Within WC, the (010) facet of orthorhombic Sr2PdAuIn4 (Amm2) (film 11.4 angstroms in thickness) (remark: doubtful) is found to have a density of states within about 0.2 eV of the Fermi level of 0.573 states/eV per atom.